First-principles data

compound & symmetry & system & method & E_f [eV] \\
\hline
tetragonal Rb2HgC4N4 & I4_1/amd, no. 141 & neutral O_i center, 44-atom cell, from the pure elements & DFT (PBEsol) & 2.97 \\
Au5Ag3In6Sn2 & Pmm2 & neutral Au-on-In antisite (site 4 of 4), 32-atom cell, from the pure elements & PET-OMAD-S (machine-learned potential) & 0.50 \\
tetragonal CaAu6Ge2 & P4/mmm, no. 123 & neutral V_Au center (14-fold site), 36-atom cell, from the pure elements & r2SCAN meta-GGA & 0.48 \\
triclinic InGaBAs3 & P1, no. 1 & neutral In_Ga center (site 1 of 2), 24-atom cell, from the pure elements & DFT (PBEsol) & 0.28 \\